First-principles data

cubic AlCoIrZr (F-43m) by BEEF-vdW -> calculated VBM–CBM gap 0.00 eV
rhombohedral CaGeO3 (R-3) by HSE06 -> formation energy per atom -2.30 eV atom⁻¹ [experiment: CaGeO3 (triclinic, P-1): formation enthalpy = -1285.3 kJ/mol (298 K)]
triclinic ordered K0.5Rb0.5GaF3 (P1) by vdW-DF2 (remark: doubtful) -> hole conductivity effective mass (directional harmonic mean) 6.380 m_0
trigonal PtTeS (P3m1) by LDA (remark: doubtful: it includes the strain energy of another functional's geometry) -> mixing enthalpy with respect to P-3m1 PtS2 and P-3m1 PtTe2 53.04 meV atom⁻¹